{"formula": "Cd2TiSnO6", "sg": "R3", "xc": "PBEsol", "enthalpy of formation [eV/atom]": -1.9}
{"formula": "Hf4SeS3Te4", "case": "sheet", "xc": "WC", "remark": "doubtful: it includes the strain energy of another functional's geometry", "enthalpy of formation [eV/atom]": -1.1}
{"formula": "Y2O3", "sg": "R-3c", "xc": "optB88-vdW", "remark": "doubtful: it includes the strain energy of another functional's geometry", "enthalpy of formation [eV/atom]": -4.0, "observed": "Y2O3 (C): formation enthalpy -1905.3 kJ/mol (298 K)"}
{"formula": "Ti3Nb", "sg": "I4/mmm", "xc": "PET-OMAD-S (machine-learned potential)", "enthalpy of formation [eV/atom]": 0.1}
{"formula": "alpha-TiCl3", "xc": "PET-OMat-S (machine-learned potential)", "remark": "doubtful: it includes the strain energy of another functional's geometry", "enthalpy of formation [eV/atom]": -1.8, "observed": "formation enthalpy -691 kJ/mol (α, BiI3 type)"}
{"formula": "TiRu3O8", "sg": "Immm", "xc": "SevenNet-0 (machine-learned potential)", "enthalpy of formation [eV/atom]": -1.5}
{"formula": "Ge2Sb2Se2Te3", "sg": "Cm", "xc": "r2SCAN", "remark": "doubtful: it includes the strain energy of another functional's geometry", "enthalpy of formation [eV/atom]": -0.1}
{"formula": "α-KHF2", "xc": "PET-MAD-S 1.6 (machine-learned potential)", "enthalpy of formation [eV/atom]": -2.4, "observed": "formation enthalpy -927.7 kJ/mol, or -2.404 eV/atom (298.15 K)"}
{"formula": "GeSb2SeTe3", "sg": "R3m", "xc": "r2SCAN+SOC", "remark": "doubtful: it includes the strain energy of another functional's geometry", "enthalpy of formation [eV/atom]": -0.1}
{"formula": "B3N2P", "sg": "Cm", "xc": "LDA", "remark": "doubtful: it includes the strain energy of another functional's geometry", "enthalpy of formation [eV/atom]": -0.7}
{"formula": "Sr2HfTiO6", "sg": "P4/mbm", "xc": "MACE-MPA-0+D3(BJ) (machine-learned potential)", "enthalpy of formation [eV/atom]": -3.5}
{"formula": "ScLaBiAlO6", "sg": "R3", "xc": "MACE-MPA-0+D3(BJ) (machine-learned potential)", "enthalpy of formation [eV/atom]": -3.1}
{"formula": "SnHfGe2O8", "sg": "P2", "xc": "PBEsol", "enthalpy of formation [eV/atom]": -2.2}
{"formula": "Sr4Al6O13", "sg": "I-43m", "xc": "SevenNet-l3i5 (machine-learned potential)", "enthalpy of formation [eV/atom]": -3.0}
{"formula": "Al2InGa5As8", "sg": "Cm", "xc": "LDA", "enthalpy of formation [eV/atom]": -0.3}
{"formula": "InGaAl2O6", "sg": "Cm", "xc": "PBEsol+D3(BJ)", "remark": "doubtful: it includes the strain energy of another functional's geometry", "enthalpy of formation [eV/atom]": -2.4}